formula	symmetry	case	functional	remark	result
gaseous IrCl(CO)	-	name: carbonylchloroiridium	G0W0@ωB97X-D3(BJ)//ωB97X-D3(BJ)	not checked against measurements	E_B of occupied level 1 (numbered from the HOMO, degenerate levels grouped) 9.8 eV; E_B of occupied level 2 (numbered from the HOMO, degenerate levels grouped) 10.1 eV; E_B of occupied level 3 (numbered from the HOMO, degenerate levels grouped) 10.1 eV; E_B of occupied level 4 (numbered from the HOMO, degenerate levels grouped) 10.9 eV; E_B of occupied level 5 (numbered from the HOMO, degenerate levels grouped) 11.3 eV; E_B of occupied level 6 (numbered from the HOMO, degenerate levels grouped) 11.9 eV
non-crystalline In–Ga–Zn oxide with [In]:[Ga]:[Zn] = 3:1:1	-	O atom (bonded to 2 In, 1 Ga and 1 Zn at 1.80 to 2.23 Å), sample 7, generated by quenching, no defect introduced	HSE06 on r²SCAN geometries	such values missed their lab check; a learned potential made the glass	¹⁷O quadrupole coupling constant (C_Q) -3.62 MHz
gallium phosphide (GaP)	F-43m, cubic	Ga-site Zn in the core of the 30° Ga-core Shockley partial, Burgers vector 1/6⟨112⟩, line along ⟨110⟩, glide plane (111), core structure: glide set, with its core atoms paired along the line, one defect per 15.4 Å of line	r2SCAN	this method missed its lab check in Si; only the best place tried, as it's hardly bound or is repelled; includes the potential of a charged line, which depends on the cell	segregation energy from the bulk (charge state -1) to the dislocation core (charge state +1), Fermi level at mid-gap, sign chosen so that positive means attraction -0.06 eV
SiF3CH3 adsorbed on Si-terminated Mo5Si3(110)	-	-	rev-vdW-DF2	-	adsorbate C–H bond length 1.10 Å; adsorbate C–Si bond length 1.83 Å; adsorbate Si–F bond length 1.59 Å
oxidative addition Pt(CH3)2(g) + H2S(g) → PtH(CH3)2(SH)(g)	-	-	ωB97X-D3(BJ)	a species has a lower, rearranged form; the path may end in a higher isomer of the product	ΔS_r(T = 298 K, P = 1 bar) -143.1 J/(mol K); reaction zero-point energy change ΔE_ZPE 11.6 kJ mol⁻¹
c-indium(III) oxide	-	pair made of a substitutional Al impurity at the In site and a substitutional Mo impurity at the In site (Al_In–Mo_In), charge +2, spin 1/2, on the In site with 6 O at a mean 2.18 Å and the In site with 6 O at a mean 2.19 Å, about C1 symmetry, nucleus: In with 6 O at 2.12 to 2.38 Å, 3.35 Å from the atom with the most spin	PBEsol on HSE06 geometries	-	e²Qq/h of ¹¹⁵In -133 MHz; N↑ − N↓ in the atom's Voronoi cell 0.001 electrons
SiMe3Cl adsorbed on InP(100)-(2×2), ending in P dimers with one H each	-	molecular adsorption, coverage 0.72 nm⁻²	ωB97M-V//r²SCAN+rVV10	not checked against measurements	electronic adsorption energy ΔE_ads, exothermic negative -0.66 eV
β-Ga2O3	C2/m	Nb on Ga's site, on the Ga site with 6 O neighbours at a mean 2.00 Å, net spin 0 μB at charge +2 and 1 μB at charge +1	r2SCAN	this method missed its lab check	(1+/2+) level relative to the valence band maximum 2.34 eV; (1+/2+) level's depth below the conduction band minimum 0.68 eV
WF6(a) + Si(CH3)3(a) → WF5(a) + SiF(CH3)3(a) on a W(110) surface	-	-	RPBE//rev-vdW-DF2	an adsorbed state has a lower form, perhaps behind a barrier; the path may rise further; a lower path, on which other bonds change too, may exist; only an estimate, as no saddle converged; further bonds break past the saddle	E_TS − E_IS, with the reactants adsorbed separately as the initial state 0.90 eV
an extra Mn atom in amorphous HfO2	-	charge +2, Fermi level at mid-gap, mean over cells' lowest sites	PBEsol on r²SCAN geometries	not checked against measurements; a learned potential made the glass; the glass settled further in some cells; this method may prefer other sites	E_sol vs. bulk Mn 0.14 eV; formation energy with μ_Mn set to the energy of an isolated Mn atom -4.41 eV
orthorhombic (Pca2_1) Hf0.5Zr0.5O2(001) ferroelectric capacitor with Ti-terminated TiN(111) electrodes at zero bias	-	8 cation planes thick, ordered alloy, at +1% biaxial strain, rock-salt TiN strained to fit the film, abrupt single-domain model, polarization counted from cubic fluorite, at the interface that the polarization points toward	r²SCAN+rVV10	not checked against measurements; the film reconstructed here	2D density of Hf(film)···Ti(electrode) close contacts 11.1 per nm²; minimum d(Hf–Ti) across the interface (film Hf, electrode Ti) 2.87 Å; interatomic distance averaged over Hf(film)···Ti(electrode) contacts 3.22 Å
clean cubic TaN(100) in a distorted geometry	-	C atom (bonded to H, O and 2 C) of intact adsorbed AlMe2(OiPr), θ = 0.65 nm⁻²	r²SCAN ΔSCF on r²SCAN+rVV10 geometries	not checked against measurements; the thin slab distorts; the surface is metastable, as it has a lower form; the slab is probably too thin, so it may be 0.4 eV off	initial-state part of the C 1s shift (relative to C bonded to H, O and 2 C in gaseous AlMe2(OiPr), after adding the adsorbate-free surface's work function) 0.71 eV